Formula & Symmetry & Case & Functional & Remark & Result \\
\hline
SnFrTe3 & No. 2 & (001) facet, film thickness 7.1 Å & MS0 & - & CBM depth below vacuum 3.2 eV \\
La2ScFeO6 & P-1 & - & HISS & not the ground state & theoretical energy separation between the highest filled and lowest empty states 4.363 eV; largest atomic spin magnetic moment 4.227 μB \\
CoFe4Mn2 & No. 160 & (11-20) facet, film thickness 3.6 Å & r²SCAN & doubtful & mean density of states in a window of roughly ±0.2 eV centred on E_F 0.622 states/eV per atom; spin polarisation in the vicinity of the Fermi level -64.44 % \\
Nb2PbBaO6 & No. 123 & - & r²SCAN & - & mean density of states in a window of roughly ±0.4 eV centred on E_F 0.294 states/eV per atom \\